Calculations on NbZn2Ga [P42/mmc] with r2SCAN yield a density ρ of 8.14 g cm⁻³, a ΔE vs. competing phases of -25 meV per atom, a cohesion energy of 3.37 eV/atom and an electronic DOS g(EF) of 0.21 per eV per atom.
With r2SCAN, we obtain for Gd6Si3B [Amm2] a modulus of elasticity in shear of 41 GPa and an elastic modulus of 102 GPa.